| crystal | case | functional | remark | result |
|---|---|---|---|---|
| Ru(0001) (clean surface) | tricarbonyl(2,3-dimethylbutadiene)ruthenium adsorbed on a full inhibitor layer of 3-hexyne (bound by hexyne → C6H9* + ½ H2; 3.2 per nm²), 1.57 nm² periodic slab model | rev-vdW-DF2//r²SCAN+rVV10 | not checked against measurements | molecular adsorption energy (negative if bound) -0.37 eV |
| TiN(100) (clean surface) | reaction [CH3O]* + Mo(NtBu)2(NMe2)2 → NMe2* + [CH3O]Mo(NtBu)2(NMe2) (Mo(NtBu)2(NMe2)2 = bis(tert-butylimido)bis(dimethylamido)molybdenum) at a full inhibitor layer of trimethoxy(propyl)silane (bound by Si(nPr)(OMe)3 → SiC5H13O2* + CH3O*; 1.7 per nm²), 1.78 nm² supercell, gas pressure 10 Pa | transition-state theory on optB88-vdW//r²SCAN+rVV10 | not checked against measurements; a higher saddle may lie on the way; an unconfirmed saddle; its electronic state is in doubt; with estimated vibrations | Arrhenius activation energy of the reaction from the adsorbed state (250 °C) 1.81 eV; log10 of the rate constant of the reaction from the adsorbed state in s⁻¹ (250 °C) -8.9 |
| product complex of the gas-phase reaction Ru(EtCp)2 + SiH(NH2)3 → RuH(EtCp) + Si(NH2)3(cyclo[C(CH2CH3)CHCHCHCH]) | singlet; second reactant: a molecular model of a hydride on nitride; surface modeled: silicon nitride | PW6B95-D3(BJ)//ωB97X-D3(BJ) | not checked against measurements | enthalpy at 298 K relative to the separated reactants 101.8 kJ/mol |
| O-vacancy defect near the Al₂O₃–4H-SiC(0001) interface | depth 2.2 Å in a-Al₂O₃ from interface 2 with the C face (000-1) of 4H-SiC, site with 3 Al neighbours | HSE06 | one site in one model; a metastable level; includes a wider rearrangement of the stack; this method missed its lab check | transition level above valence band of 4H-SiC (+1/0) 1.74 eV; transition level below conduction band of 4H-SiC (+1/0) 1.40 eV; transition level above valence band of amorphous Al2O3 (+1/0) 3.99 eV; transition level below conduction band of amorphous Al2O3 (+1/0) 1.45 eV |